Calculated properties

crystal; case; functional; remark; result
zinc blende GaN with Li on 12.5% of the cation sites and Zr on 25% of the cation sites; stress-free, one quasi-random Ga30Zr12Li6N48 cell; DFT (PBEsol); not checked against measurements; lattice constant a 4.629 Å
sphalerite-structure ZnS:Ca (8.33 at.% of cations); stress-free, one quasi-random Zn44Ca4S48 cell; r2SCAN+rVV10; not checked against measurements; lattice constant a 5.438 Å
B/Ta co-substituted anatase TiO2 with 1 B and 1 Ta on the Ti sublattice per 16 f.u.; lowest arrangement found, stress-free, space group P1, the ideal anatase cell's axes a ≤ b; DFT (LDA); not checked against measurements; "lattice constant a 3.753 Å; lattice constant b 3.756 Å; lattice constant c 9.429 Å; volume per formula unit 33.22 Å³; largest deviation of a cell angle from 90° 0.7 degrees"
Be/Hf co-doped rocksalt AlN with 12.5% Be and 12.5% Hf on the cation sites; stress-free, one quasi-random Al36Be6Hf6N48 cell; DFT (LDA); not checked against measurements; lattice constant a 4.091 Å
zinc-blende-type GaN alloyed with Be and Zr at cation fractions of 8.33% and 8.33%, respectively; stress-free, one quasi-random Ga40Be4Zr4N48 cell; DFT (PBEsol); not checked against measurements; lattice constant a 4.497 Å
Pca2₁ HfO2 with Sc on 6.25% and V on 6.25% of the cation sites; stress-free, one quasi-random Hf28Sc2V2O64 cell; DFT (LDA); not checked against measurements; "lattice constant a 5.165 Å; lattice constant b 4.947 Å; lattice constant c 4.979 Å"
ZrO2:N,H in the polar Pca21 orthorhombic phase, 1.56% N and 1.56% H anion-site substitution; stress-free, Zr32O62NH cell; DFT (r2SCAN); not checked against measurements; "lattice constant a 5.282 Å; lattice constant b 5.072 Å; lattice constant c 5.103 Å"
perovskite SrHfO3 with 1 La for Sr and 1 K for Sr in 8 formula units; lowest arrangement found, stress-free, space group Pm, pseudocubic axes a ≤ b ≤ c; DFT (PBEsol); not checked against measurements; "lattice constant a 4.068 Å; lattice constant b 4.070 Å; lattice constant c 4.080 Å; volume per formula unit 67.55 Å³; mean bond angle at the anions that join octahedra 156.9 degrees; largest deviation of a cell angle from 90° 0.4 degrees"
zinc-blende-type AlN alloyed with In and Gd at cation fractions of 4.17% and 4.17%, respectively; stress-free, one quasi-random Al44In2Gd2N48 cell; r2SCAN+rVV10; not checked against measurements; lattice constant a 4.429 Å
La/W co-substituted anatase TiO2 with 2 La and 1 W on the Ti sublattice per 16 f.u.; lowest arrangement found, stress-free, space group P1, the ideal anatase cell's axes a ≤ b; DFT (LDA); not checked against measurements; "lattice constant a 3.734 Å; lattice constant b 3.804 Å; lattice constant c 10.262 Å; volume per formula unit 36.43 Å³; largest deviation of a cell angle from 90° 0.9 degrees"
anatase TiO2 supercell of 16 formula units with 1 Ti replaced by In and 1 Li added interstitially; lowest arrangement found, stress-free, space group Pm, the ideal anatase cell's axes a ≤ b; r2SCAN+rVV10; "not checked against measurements; functionals give different space groups"; "lattice constant a 3.800 Å; lattice constant b 3.815 Å; lattice constant c 9.573 Å; volume per formula unit 34.70 Å³"
Ca-substituted wurtzite ZnO (25% cation-site substitution); (0001) film at +2% biaxial strain, one quasi-random Zn36Ca12O48 cell; DFT (LDA); not checked against measurements; "lattice constant a 3.390 Å; lattice constant c 5.008 Å"
layered hexagonal (held flat) Al0.67Sc0.33N with Zn on 4.17% of the cation sites and Hf on 4.17% of the cation sites; stress-free, one quasi-random Al28Sc16Hf2Zn2N48 cell; DFT (PBEsol); not checked against measurements; "lattice constant a 3.456 Å; lattice constant c 4.314 Å"
layered hexagonal (held flat) Al0.75Sc0.25N with Mg on 4.17% of the cation sites and Si on 4.17% of the cation sites; stress-free, one quasi-random Al32Sc12Si2Mg2N48 cell; DFT (r2SCAN); not checked against measurements; "lattice constant a 3.402 Å; lattice constant c 4.251 Å"
perovskite modification of LaLuO3; (111) film at -2% biaxial strain, space group P21/c, pseudocubic axes a ≤ b ≤ c; r2SCAN+rVV10; not checked against measurements; "lattice constant a 4.093 Å; lattice constant b 4.142 Å; lattice constant c 4.142 Å; volume per formula unit 70.13 Å³; mean bond angle at the anions that join octahedra 143.1 degrees; largest deviation of a cell angle from 90° 2.1 degrees"
sphalerite-structure ZnS:Cd (8.33 at.% of cations); stress-free, one quasi-random Zn44Cd4S48 cell; r2SCAN+rVV10; not checked against measurements; lattice constant a 5.408 Å